{"formula": "BiSbSe2Te", "case": "two-dimensional structure", "xc": "WC", "electron affinity [eV]": 4.91}
{"formula": "VReS4", "case": "sheet", "xc": "GGA-PBE", "electron affinity [eV]": 4.48}
{"formula": "LaYGeI2", "case": "two-dimensional structure, +0.75% biaxial strain in its plane", "xc": "HSE06@PBE", "remark": "doubtful", "electron affinity [eV]": 4.20}
{"formula": "In2SeS", "case": "sheet", "xc": "vdW-DF-cx", "remark": "doubtful", "electron affinity [eV]": 4.72}
{"formula": "InGaSe2", "case": "two-dimensional structure", "xc": "HSE06@PBE", "remark": "doubtful", "electron affinity [eV]": 4.20}
{"formula": "GeSb2SeTe3", "case": "two-dimensional structure", "xc": "r2SCAN+rVV10", "remark": "doubtful", "electron affinity [eV]": 5.24}
{"formula": "MoSe2", "case": "two-dimensional structure", "xc": "AM05", "electron affinity [eV]": 3.86}
{"formula": "MoTe2", "case": "sheet", "xc": "PW91", "electron affinity [eV]": 3.67}